formula & symmetry & case & functional & remark & result \\
\hline
CuZn$_3$O$_9$P$_2$(110) slab & No. 12 & O termination above O, from the bulk band edges & HSE06 hybrid DFT & - & ionization potential 8.18 eV \\
corundum (Al$_2$O$_3$) & - & Cu$_{\mathrm{i}}$-La$_{\mathrm{Al}}$ pair & HSE06 hybrid DFT & La_Al–Cu_i(+4) may not be converged; another spin is within 0.1 eV & net spin moment (charge +4) 1 μB \\
bulk 2H-WS$_2$ & - & interstitial Ru (Ru$_{\mathrm{i}}$) diffusion, q = 0, unpaired electrons: 2 & r2SCAN meta-GGA & - & migration barrier (within the (0 0 1) plane) 0.87 eV \\
HfK$_2$H$_6$ & No. 189 & Nb$_{\mathrm{Hf}}$, in equilibrium with the phases into which the crystal would decompose & r²SCAN with HSE06 band edges & - & formation energy with Fermi level in mid gap 0.45 eV \\
β-Si$_3$N$_4$ & - & H$_{\mathrm{i}}$-O$_{\mathrm{N}}$ pair & HSE06 hybrid DFT & - & binding energy (positive if they attract) (Fermi level at the valence band's top) -0.86 eV \\
MoLa$_2$O$_6$(101) slab & No. 142 & O termination above a half-occupied layer of O, La and Mo & r2SCAN meta-GGA & - & surface energy 0.83 J/m² \\
TiHTeI & No. 160 & - & r²SCAN+rVV10 & - & layer strain when freed 0.0 %; layer spacing in the crystal 7.38 Å; shortest contact between layers 4.12 Å \\
Gd2Mo4O15 & P-1 & - & r2SCAN meta-GGA & - & energy of formation -2.58 eV per atom \\